Computed values

[rev-vdW-DF2//r2SCAN+rVV10] 2×1-reconstructed Si(001), otherwise H-terminated, reaction GeCl4(g) → GeCl3* + Cl* (dissociative adsorption) at neighbouring atoms of two dimers in one row (bare Ge and bare Ge), in-plane supercell area 2.36 nm² (remark: r2SCAN+rVV10 missed its lab check on barriers; a lower path may exist; its electronic state is in doubt): activation barrier relative to the adsorbed state = 0.07 eV, TS energy vs. separated reactants = -0.31 eV, backward reaction barrier = 2.32 eV, ΔE‡_overall, largest rise from any state to a subsequent one = 0.07 eV
[rev-vdW-DF2//r2SCAN+rVV10] α-cristobalite SiO2(101) with 4.9 single silanols per nm², etch step (*O)3Si(OH) + HF(g) + MeOH(g) → (*O)3SiF + CH3OH(g) + H2O(g) (HF replacing OH, with MeOH as the proton's relay), 1.63 nm² cell (remark: r2SCAN+rVV10 missed its lab check on barriers): activation barrier relative to the adsorbed state = 0.89 eV, ETS relative to the separated reactants = -0.45 eV, transition-state energy relative to the adsorbed products = 0.89 eV, overall energy barrier, desorption included (largest energy rise from any state to any later state) = 1.04 eV